TaAg8 (I4/mmm, No. 139) was studied in DFT-PBEsol, where its DOS near EF (about ±0.2 eV) equals 0.396 states/eV per atom.
AgCrTeF2 (P4/mmm, No. 123) (↑↑↓) was studied in SCAN+rVV10 (remark: doubtful), where its ΔE relative to the FM-initialised state equals 70.65 meV per Cr atom.
Mo2Zr2S5Te3 (P3m1, No. 156) was studied in rSCAN (remark: doubtful: it includes the strain energy of another functional's geometry), where its E_form equals -1.0 eV per atom.
Within DFT-PBEsol, ordered In0.25Al0.75P (Amm2, No. 38) (biaxially strained by -1% in the (100) plane) is found to have a strain energy per atom of 2.199 meV/atom and a mean in-plane normal stress in the tension-positive convention of -1.615 GPa.